DFT results

SCAN gives Zr3TiS8 (R-3m) (remark: doubtful: it includes the strain energy of another functional's geometry) an excess enthalpy over a mechanical mixture of Fd-3m TiS2 and Fd-3m ZrS2 of 11.15 meV atom⁻¹.